DFT results

Compound  Space group  Theory  Remark  Result
PbFCl-type dysprosium oxide chloride  -  DFT-HSE06  4f levels left out  calculated minimum direct band gap 6.42 eV
beta-LAH  -  DFT-HSE06  -  calculated minimum direct band gap 5.08 eV
orthorhombic Zn2SeO3Cl2  -  DFT-HSE06  -  calculated minimum direct band gap 5.67 eV
GeHSeF  P2_1  DFT-HSE06  -  calculated minimum direct band gap 1.79 eV
PdBe2S3  P-4m2  DFT-HSE06  -  calculated minimum direct band gap 1.47 eV; density 3.87 g cm⁻³; E_compound − E_competing phases 4 meV/atom
PtF2  P42/mnm  DFT-HSE06  -  calculated minimum direct band gap 3.62 eV
WAlErO6  P312  DFT-HSE06  4f levels left out  calculated minimum direct band gap 4.92 eV
barium hydride nitride (Ba2NH)  R-3m  r2SCAN+rVV10  -  calculated minimum direct band gap 1.55 eV